First-principles data

r2SCAN+rVV10 predicts that a (20-21)-oriented TiP-type ZrAs surface has an E$_{surf}$ of 1.52 J m-2. r2SCAN gives the (041) surface of YCoAl2 (Cmcm) (no spin) a work function of 3.70 eV. r2SCAN predicts that the (100) surface of AuSi29N40 (P1) has an E$_{surf}$ of 2.20 J m-2. r2SCAN predicts that Cu$_{7}$TlP$_{16}$ (P1, triclinic) (gap: HSE06, wavelength: 589, thickness: 500) has a theoretical Kane energy at the minimum direct band gap of 0.02 eV. r2SCAN predicts that Hf$_{4}$ZnN$_{2}$ (P6$_{3}$/mmc, hexagonal) has a crystal density of 12.34 g/cc, an energy relative to competing phases of 70 meV atom⁻¹, a cohesive energy E$_{c}$ of 6.39 eV/atom and a DOS at the Fermi level of 0.49 per eV per atom. ensemble Monte Carlo (on r2SCAN's valleys corrected by HSE06) gives ordered Cd$_{0.25}$Zn$_{0.75}$S (P-43m, cubic) (bands: hse06, direction: fastest, kelvin: 300, field: 100, length: 50) an average electron velocity over the first 50 nm at 100 kV/cm of 2.18 10⁷ cm/s and an electron mobility parallel to the electric field (Monte Carlo) of 500 cm²/(V s). HSE06+D3 gives ordered Ga$_{0.5}$Al$_{0.5}$Sb (I-42d, tetragonal) a theoretical band-gap energy of 1.50 eV. r2SCAN gives Sr$_{2}$CuFeO$_{6}$ (P4/mmm, tetragonal) a largest atomic magnetic moment of 2.83 μ_B, a net magnetization of 0.00 T, an unsigned degree of spin polarisation at E$_{F}$ of 0.00 % and an energy advantage of parallel spin alignment over the best alternative arrangement of -10 meV per magnetic atom. r2SCAN+rVV10 predicts that a neutral Cu vacancy in Cu$_{2}$InGaTe$_{4}$ (I-4, tetragonal) (Cu-rich) has a formation enthalpy of 0.12 eV. r2SCAN gives a (11-20)-oriented ScPd$_{2}$In$_{2}$ surface (P-3m1, trigonal) an E$_{surf}$ of 1.19 J m-2. r2SCAN predicts that GdCoIn5 (P4/mmm) has a bulk modulus of 72 GPa. r2SCAN predicts that MnGaAl2 (I4/mmm) has a mean atomic volume of 14.6 Å3/atom.